First-principles data

| Formula | Theory | Remark | Calculated bandgap energy with band tails included [eV] |
|---|---|---|---|
| amorphous Si80Sc20 oxynitride with 11% N | HSE06 | a learned potential made the glass | 5.01 |